DFT results

* Ti3Ru2Cu (space group P4/mmm), (101) surface, 8.7 Å film: WC density of states within about 0.2 eV of the Fermi level 0.970 states/eV per atom
* LaCo2As2 (space group I4/mmm, tetragonal), (101) facet, 7.5 Å film: WC density of states within about 0.2 eV of the Fermi level 0.758 states/eV per atom, largest spin moment on one atom 0.006 μB
* Mg8La, (110) film, about 14 Å thick ({100} on the underlying cubic axes), with In for the outermost Mg: BEEF-vdW density of states within about 0.2 eV of the Fermi level 0.617 states/eV per atom
* HfTiNbSi6 (space group Imm2, orthorhombic), (110) facet, 9.1 Å film: HSE06 density of states within about 0.2 eV of the Fermi level 0.386 states/eV per atom
* ZrNbN (space group P4/nmm, tetragonal): HSE06 density of states within about 0.2 eV of the Fermi level 0.368 states/eV per atom
* Pt3PdNi4 (space group P4mm, tetragonal): HSE06 (remark: doubtful: the cells may be in different spin or electronic states, so their differences needn't come from the stated change) density of states within about 0.2 eV of the Fermi level 0.418 states/eV per atom, spin polarisation near the Fermi level -41.68 %, largest spin moment on one atom 1.268 μB
* Zr8Au (space group I4/mmm): mBEEF density of states within about 0.2 eV of the Fermi level 1.280 states/eV per atom
* Sc5GaTe4 (space group I4/m, tetragonal), (110) facet, 12.9 Å film: PBEsol density of states within about 0.2 eV of the Fermi level 0.515 states/eV per atom
* Co3CuAl4 (space group P2/m, monoclinic): AM05 density of states within about 0.2 eV of the Fermi level 0.558 states/eV per atom
* Fe4Co4Ni5 (space group I4/m, tetragonal), (100) facet, 4.5 Å film: PBEsol density of states within about 0.2 eV of the Fermi level 1.216 states/eV per atom, spin polarisation near the Fermi level -69.21 %, largest spin moment on one atom 3.118 μB
* Pt3CuAl6 (space group P3m1): HSE06 density of states within about 0.2 eV of the Fermi level 0.162 states/eV per atom
* ordered Hf0.5Zr0.5B2 (space group P6/mmm, hexagonal), (11-20) facet, 4.7 Å film: optB88-vdW density of states within about 0.2 eV of the Fermi level 0.399 states/eV per atom
* YNiGa (space group Pnma), (010) surface, 4.2 Å film: PBEsol density of states within about 0.2 eV of the Fermi level 0.893 states/eV per atom
* IrRh (space group Pmmn, orthorhombic), (100) facet, 12.1 Å film: LDA (remark: doubtful) density of states within about 0.2 eV of the Fermi level 1.306 states/eV per atom
* Ba2RhNi (space group R3m, rhombohedral), (11-20) facet, 4.2 Å film: r2SCAN density of states within about 0.2 eV of the Fermi level 0.683 states/eV per atom, spin polarisation near the Fermi level -16.94 %, largest spin moment on one atom 0.674 μB
* MgAg2Cu, thin film exposing the (100) face, about 10 Å thick ({110} on the underlying tetragonal axes), with Au for the outermost Ag: mBEEF density of states within about 0.2 eV of the Fermi level 0.329 states/eV per atom
* MgCu5 (space group R32, rhombohedral), (10-10) facet, 3.9 Å film: r²SCAN+rVV10 density of states within about 0.2 eV of the Fermi level 0.367 states/eV per atom
* MgMo4Ir5 (space group P4/mmm, tetragonal): PBEsol density of states within about 0.2 eV of the Fermi level 0.542 states/eV per atom, shear modulus (Hill average) 158.1 GPa, Young's modulus (Hill average) 397.7 GPa, elastic constant C11 569.6 GPa, elastic constant C12 85.62 GPa, elastic constant C13 194.3 GPa
* LaNiCuGa (space group R3m, rhombohedral), (11-20) facet, 10.5 Å film: PBEsol density of states within about 0.2 eV of the Fermi level 0.828 states/eV per atom
* Pt5Cu4 (space group I4/mmm): HSE06 density of states within about 0.2 eV of the Fermi level 0.468 states/eV per atom
* Y2ZrRh3 (space group P-3m1): r2SCAN density of states within about 0.2 eV of the Fermi level 0.604 states/eV per atom
* TlFeSe2 (space group C2/m): HISS (remark: not the ground state; doubtful) density of states within about 0.2 eV of the Fermi level 0.440 states/eV per atom
* hafnium disilicide (HfSi2) (space group P6222, hexagonal), (0001) facet, 11.3 Å film: HSE06 (remark: doubtful) density of states within about 0.2 eV of the Fermi level 0.322 states/eV per atom
* Hf5Fe4Cu (space group P4/mmm), (101) surface, 6.1 Å film: r2SCAN density of states within about 0.2 eV of the Fermi level 0.671 states/eV per atom